First-principles data

Au2 Ca2 Pb1 (P4/mbm) / GGA-PBE / calculated band gap 0.0 eV